DFT results

monoclinic HfO2 in P21/c, substitutional Ti impurity at the Hf site adjacent to H in an interstitial position, net spin 0 μB at charge -1 and 1 μB at charge -2, in a metastable form at charge -1
functional: HSE06
remark: one charge is never the lowest (negative U); the pair isn't bound at some charges
mass-weighted displacement ΔQ between the charge states (-1/-2): 1.73 amu^½ Å
largest displacement of an atom between the charge states (-1/-2): 0.14 Å

single O vacancy near where noncrystalline Al2O3 meets the (11-20) face of ZnO, 4.2 Å into the amorphous Al2O3 from interface 1, at a site bonded to 3 Al
functional: HSE06
remark: one site in one model; shallow levels aren't counted; a lower structure may be missing
stable charge across the gap of ZnO: 2 e

SiH2Cl2* → SiH2Cl* + Cl* on CoSi(100) (Co/Si-terminated) with 1.3 nm⁻² of preadsorbed N,N'-diisopropylacetamidinate, 1.56 nm² cell, iPr-amd: N,N'-diisopropylacetamidinate
functional: RPBE//rev-vdW-DF2
remark: the barrier may be too high, as the path starts above the reactants' lowest state
reverse activation barrier from the separately adsorbed products: 1.08 eV
energy of the transition state relative to the gas-phase reactant: 0.44 eV

single Fe atom adsorbed at the B step edge (triangular microfacet) of Ti(0001)
functional: PBEsol
remark: the same calculation in r2SCAN+rVV10 missed its lab check on barriers; the adatom is metastable, as it's lower once it enters or rearranges the surface; a lower route may have been missed; functionals disagree on its spin
hopping barrier along the step's foot: 0.237 eV

In-Ga-O in the amorphous phase (In:Ga at. ratio 2:1), O atom (bonded to 3 In and 1 Ga; 3.21 Å from the defect) at interstitial H (charge +1; as a hydroxyl; nearest metals Ga at 2.4 Å, In at 2.6 Å, Ga at 2.7 Å, In at 2.7 Å and Ga at 2.8 Å)
functional: LAK on r²SCAN geometries
remark: such values missed their lab check; a learned potential made the glass; the sign means little, as η is near 1
quadrupole coupling C_Q of ¹⁷O: -1.62 MHz

clean Cu(111) surface, surface Cu atom (bonded to 9 Cu, and to C of the adsorbate; level with the adsorbate-free surface's top heavy atom; one of 3 alike) beside the adsorbed product of the step Ni(CO)4 → Ni(CO)3* + CO*, coverage 1.14 per nm²
functional: RPBE ΔSCF on r²SCAN+rVV10 geometries
remark: its lab check passed, but had no case like this; the product may have lower forms
core-level Cu 2p3/2 binding energy (from the Fermi level, calibrated to one measured line): 933.01 eV
core-level Cu 2p3/2 binding-energy shift (relative to the substrate's own line): 0.20 eV

c-Si, Au substitutional adjacent to a Ge substitutional, net spin 2 μB at charge +1 and 3 μB at charge 0
functional: DD-r²SCAN + one-dimensional multiphonon theory with HSE06 coupling
remark: the spin is unsure; the carrier changes its orbital on the way; from an extrapolated curve; such values missed their lab check badly, and real capture can be far faster
direct multiphonon capture cross-section at 300 K (hole capture at charge 0): 5.6e-15 cm²

adsorbate-free β-Si3N4(0001), surface Si atom (bonded to 4 N; 0.6 Å below the adsorbate-free surface's top heavy atom) beside reacted MoF6 (split into F3Mo (on N) and 3 × F (on Si)), coverage 0.67 per nm²
functional: r²SCAN on r²SCAN+rVV10 geometries
remark: the surface is metastable, as it has a lower form; other products may be lower
Bader charge of Si (ground state): 2.94 e
Bader charge of Si (with the core hole, counting its charge): 2.59 e

amorphous Ga2O3, O atom (bonded to 2 Ga; 1.68 Å from the defect) at interstitial H (charge -1; as a hydroxyl; nearest metals Ga at 2.5 Å, Ga at 2.5 Å, Ga at 2.7 Å, Ga at 3.2 Å and Ga at 3.2 Å)
functional: LAK on r²SCAN geometries
remark: such values missed their lab check; a learned potential made the glass; metals trap two of the electrons; the sign means little, as η is near 1
quadrupole coupling C_Q of ¹⁷O: -4.39 MHz

Si4O5N2/Si(001) interface, O atom (bonded to 2 Si at 1.68 Å with an angle of 145°; 3.7 Å from the defect's centre; 2.7 Å into the amorphous Si4O5N2 from the other interface) at interstitial H (charge +1; 4.9 Å into the amorphous Si4O5N2 from the interface) in a stack
functional: PBEsol ΔSCF on HSE06 geometries
remark: atoms' shifts narrowly missed their lab check; one small model of the interface
core-level O 1s binding-energy shift (relative to the same atom without the defect): 0.43 eV
initial-state part of the O 1s shift (relative to the same atom without the defect): 0.45 eV
final-state (screening) part of the O 1s shift (relative to the same atom without the defect): -0.02 eV

polar o-HfO2 co-doped with cation-site Y (3.12%) and anion-site H (1.56%), stress-free, one quasi-random Hf31YO63H cell, single domain, axis 1 the long one and 3 along the polarization as counted from fluorite
functional: HSE06
remark: not checked against measurements
elastic constant C11: 375 GPa
elastic constant C22: 417 GPa
elastic constant C33: 409 GPa
elastic constant C23: 133 GPa
elastic constant C13: 107 GPa
elastic constant C12: 143 GPa

TiN(001)/m-ZrO2(010)/TiN(001) stack with 5.5 extra O atoms per nm², interstitial O (4.3 Å into the monoclinic ZrO2(010) from the electrode's outer plane; nearest its centre are O at 0.0 Å, Zr at 2.1 Å and Zr at 2.1 Å) in a stack
functional: PBEsol on r²SCAN geometries
remark: atoms' shifts narrowly missed their lab check; one small model of the interface; includes a wider rearrangement of the stack
initial-state O 1s binding-energy shift caused by the defect (one atom 2.8 Å from the defect's centre, the highest in value of 3 sorts there): 0.34 eV
initial-state O 1s binding-energy shift caused by the defect (one atom 3.0 Å from the defect's centre): 0.17 eV
initial-state O 1s binding-energy shift caused by the defect (one atom 3.1 Å from the defect's centre): -0.37 eV
initial-state Zr 3d binding-energy shift caused by the defect (one atom 3.3 Å from the defect's centre): -0.06 eV
initial-state O 1s binding-energy shift caused by the defect (one atom 3.4 Å from the defect's centre): 0.01 eV
initial-state O 1s binding-energy shift caused by the defect (mean over 2 atoms 3.5 Å from the defect's centre, the lower in value of 2 sorts there): -0.16 eV

the reaction SiFN(CH3)2* → SiN(CH3)2* + F* on Ni/Si-terminated NiSi(010) (axes b < a < c)
functional: r²SCAN+rVV10//rev-vdW-DF2
remark: the same calculation in rev-vdW-DF2 missed its lab check
activation barrier from the adsorbed reactant: 1.10 eV

Al(CH3)2 adsorbed on Al-terminated RuAl(100) precovered with 14.9 F per nm², 1.07 nm² cell
functional: r²SCAN+rVV10//rev-vdW-DF2
remark: the same calculation in rev-vdW-DF2 missed its lab check on clean surfaces; the surface itself rearranges
formation energy (against Al(s), CH4(g) and H2(g)): -1.07 eV

amorphous phase of WO3, reaction W-O + H2S → W-SH + H-O of one molecule with one W-O bond, at one 1.81 Å bond picked as typical, with the attacked W bonded to 4 O, and the leaving O to 2 W at an angle of 124° to the bond
functional: r²SCAN+rVV10
remark: not checked against measurements; a learned potential made the glass; its cells are open ones, with large voids; the search is unsure in glasses with a metal
energy of the molecule beside the bond before it reacts (relative to the free gas and the empty glass): -0.52 eV

In-Zn-O in the amorphous phase (In:Zn at. ratio 2:1), O atom (bonded to 3 In and 1 Zn; 2.82 Å from the defect) at an O vacancy holding one H (charge -1; as H on metal; the missing O was bonded to 3 In; nearest metals In at 1.9 Å, In at 2.0 Å, In at 2.7 Å, Zn at 3.0 Å and Zn at 3.1 Å)
functional: r2SCAN
remark: not checked against measurements; a learned potential made the glass; it may ionize in a larger cell; metals trap two of the electrons, and in HSE06 such forms are almost never as stable as charge +1; without the cell's charged background, about 0.2 eV higher per unit of positive charge; with the core hole its sign may differ
initial-state O 1s binding-energy shift (relative to its element's mean in the defect-free film): 0.06 eV
initial-state O 1s binding-energy shift (relative to the same atom without the defect): -0.16 eV